With MACE-MPA-0 (machine-learned potential), we obtain for MgAc2O4 (space group I4/mmm) a wavenumber of the lowest-lying optical phonon at the Brillouin zone centre (negative if imaginary) of 55.97 cm-1.